With DFT-r2SCAN, we obtain for the (31-1) surface plane of Cu2ZnSnTe2Se2 (#5) a specific surface energy of 0.39 J/m^2. With DFT-r2SCAN, we obtain for CaGa2O4 (P21) an E_f of -2.44 eV per atom.